Computed values

Crystal & Space group & System & Functional & Remark & Result & expt. \\
\hline
Tl2BiSbTe4 & C2/m & - & r2SCAN & - & cell volume per atom 34.9 Å3/atom & - \\
MoS2Se2W & Pm & +1.5% (001) biaxial strain & GFN1-xTB (tight binding) & doubtful: it relaxed to a cell whose proportions differ from the given one's by over 8% & electron band mass 0.78 mₑ & - \\
wurtzite AlSb & P63mc & - & PBE & doubtful & total (electronic + ionic) dielectric constant 13.1 & AlSb (zincblende, F-43m): static permittivity 11 \\
HfO8Si2Sn & I-4m2 & uniaxial [001] strain of -1.5%, laterally clamped & HSE06@PBE & - & calculated band-gap energy 4.97 eV & - \\
IGZO & R3m & +1% (0001) biaxial strain & PBEsol & - & out-of-plane strain ε⊥ for the (0001) orientation -0.982 % & - \\
RuSiV & F-43m & - & PBE & - & formation energy -0.25 eV/atom & - \\
GeSn & C2/m & +4.5% (010) biaxial strain & GFN1-xTB (tight binding) & without LO-TO splitting & highest Γ-point phonon frequency 208 1/cm & - \\
Pd3Nb2Te8 & Pbam & - & r²SCANh & - & calculated minimum direct band gap 0.786 eV & - \\
F4K2OSe & Cmcm & - & SCAN & - & electron band mass 2.51 mₑ & - \\
O8Ti2VW & C222 & uniaxial [010] strain of +3.6%, laterally clamped & SevenNet-0 (machine-learned potential) & doubtful: it relaxed to a cell whose proportions differ from the given one's by over 8% & E_strain 8.079 meV/atom; σ (uniaxial, tension positive) 5.822 GPa & - \\
Cd5ZnS3Se3 & P3m1 & - & LAK & - & calculated band-gap energy 1.47 eV & - \\
BaFe2O6Zr & P4/mmm & - & BLYP & doubtful: it includes the strain energy of another functional's geometry & formation energy -2.05 eV/atom & - \\
InAlSb2 & R3m & +6.75% shear strain between [1-100] and [0001] & PET-OMat-S (machine-learned potential) & - & E_strain 8.719 meV/atom; shear stress τ 1.238 GPa & - \\
GeSiCSn & Pmm2 & at 5 GPa & PBEsol & - & cell volume per atom 17.0 Å3/atom & - \\
zinc tin arsenide & P-4m2 & - & optB88-vdW & - & calculated band-gap energy 0.00 eV & ZnSnAs2 (sphalerite): band gap 0.7 eV (298 K, approximate, high-temperature form) \\
In2O5Zn2 & P6_3/mmc & - & SevenNet-0 (machine-learned potential) & - & C44 38.29 GPa; polycrystalline Poisson's ratio ν (Hill average) 0.365; longitudinal wave speed cL in a polycrystal 5.626 km/s; polycrystalline shear wave velocity 2.597 km/s; elastic Debye temperature θD 365.9 K & - \\
Hf3N8Si3 & P-6 & - & r2SCAN & - & electron band mass 0.43 mₑ & - \\
HfO2 & P42/nmc & +3% biaxial strain in the (001) plane & PBEsol & - & electron band mass 0.70 mₑ & - \\
PdPtGe & Pm & +1.6% biaxial strain in the (010) plane & PBE & - & unit cell dimension a 6.850 angstrom; b lattice parameter 3.436 angstrom; c 6.888 angstrom; D_calc 13.23 g/cc; nearest-neighbor distance averaged over all atoms 2.554 angstrom; minimum first-shell distance around Pt 2.500 angstrom & - \\
HfS4Ti & - & atomically thin sheet, constrained to the HfTiSe4 lattice & HSE06 & - & calculated band-gap energy 1.65 eV & - \\
ZrSi2-type titanium digermanide & - & - & r2SCAN & doubtful & total DOS at the Fermi energy 0.255 states/eV per atom & - \\
Pt3RuSi4Zr4 & Pm & uniaxially strained by +1% along [010] & PBE & - & unit cell dimension a 6.618 angstrom; b lattice parameter 3.973 angstrom; c 7.536 angstrom; D_calc 9.751 g/cc; nearest-neighbor distance averaged over all atoms 2.577 angstrom; minimum first-shell distance around Ru 2.431 angstrom & - \\
hexagonal diamond silicon & - & uniaxial [0001] strain of +2.4%, laterally clamped & modified Tersoff (force field) & - & E_strain 7.239 meV/atom; σ (uniaxial, tension positive) 4.736 GPa & - \\
C3Si2 & I-4m2 & uniaxially strained by -2.4% along [001] & LDA & - & cell volume per atom 9.0 Å3/atom & - \\